- LaCrS₃ (lanthanum chromium sulfide) (#62), (010) surface plane, 3.8-Å-thick slab: hybrid DFT (HSE06) magnetic moment per atom 0.60 μB/atom
- FeNiGe (iron nickel germanide) (#189): hybrid DFT (HSE06) magnetic moment per atom 0.97 μB/atom
- MnAsSe, thin (001)-oriented layer, slab thickness of about 8 Å, indexed in the ordered cell, As atoms nearest the surface replaced with P: hybrid DFT (HSE06) magnetic moment per atom 0.89 μB/atom
- NpTe (neptunium monotelluride) (#225): r²SCAN-L magnetic moment per atom 2.21 μB/atom
- Fe-Co compound FeCo₄ (#87): r²SCAN-L magnetic moment per atom 1.93 μB/atom [measured: Fe0.2Co0.8 (alloy): saturation moment per atom 1.95 μB]
- NaCrF₆ (sodium chromium fluoride) (#225), (001) surface plane, 4.1-Å-thick slab: DFT (r2SCAN) magnetic moment per atom 0.12 μB/atom
- NpB12 (Fm-3m), (001) surface, 7.4 Å film: v2-sregTM magnetic moment per atom 0.22 μB/atom
- Hf-Nb-Mn compound HfNbMn₂ (#123): DFT (PBEsol) magnetic moment per atom 0.11 μB/atom
- FeCo6Ga3 (P21/m): vdW-DF-cx magnetic moment per atom 0.94 μB/atom
- V2PdAu5 (I4/mmm): hybrid DFT (HSE06) magnetic moment per atom 0.79 μB/atom
- UAg₂Tl₂Se₄ (uranium silver thallium selenide) (#12), (010) surface plane, 8.3-Å-thick slab: BEEF-vdW magnetic moment per atom 0.22 μB/atom
- Fe₂HfF₈ (iron hafnium fluoride) (#121), (110) surface plane, 10.4-Å-thick slab: DFT (r2SCAN) magnetic moment per atom 0.73 μB/atom
- Rh-Pt-Pd compound RhPtPd₄, thin (001)-oriented layer, slab thickness of about 13 Å, indexed in the ordered cell, Pd atoms nearest the surface replaced with Cu: HSE12s magnetic moment per atom 0.60 μB/atom
- Co-Zn-Al compound Co₂ZnAl₃ (#123), (101) surface plane, 10.9-Å-thick slab: optB86b-vdW magnetic moment per atom 0.07 μB/atom
- Fe-Ni compound Fe₄Ni (#166), (101̄1) surface plane, 8.4-Å-thick slab: DFT (PBEsol) magnetic moment per atom 2.14 μB/atom
- CrNbCN (R3m): DFT (PBEsol) magnetic moment per atom 0.45 μB/atom